| Crystal | Case | Theory | Remark | E_ads of the unreacted molecule (negative = bound) [eV] | Reaction energy ΔE, separated reactants → product [eV] |
|---|---|---|---|---|---|
| 2×1-reconstructed Si(001), otherwise H-terminated | reaction PH3(g) → PH2* + H* (dissociative adsorption) at the two atoms of one dimer (bare Ge and bare Ge), A = 2.36 nm² per surface cell | HSE06-D3(BJ)//r²SCAN+rVV10 | not checked against measurements | -1.10 | -1.92 |